Calculated properties

Crystal; Symmetry; Method; Remark; Magnetic moment [μ_B/atom]
CsCuCl3; P4/m; r2SCAN+rVV10; -; 0.00
Bi2MnO3F3; P-1; r2SCAN+rVV10; the magnetic order is undecided; 0.44
NaFe2O4; P-1; r²SCAN; -; 0.14
AuInPb; R-3m; r²SCAN; -; 0.00
LuScIrZn; P4/nmm; r²SCAN; -; 0.00
ZnIn2SnN4; Pm; r²SCAN; -; 0.00
Na2PbSiO5; P4/nmm; r²SCAN; -; 0.00
Sm2WSiO8; I-4m2; r²SCAN; 4f moments left out; 0.00